Computed values

1. Tl₂Cr₂USe₆ in C2/m, no. 12: r2SCAN+rVV10 volume 26.5 Å³ per atom
2. CeU₂O₇ in C2/m, no. 12: r2SCAN+U volume 13.4 Å³ per atom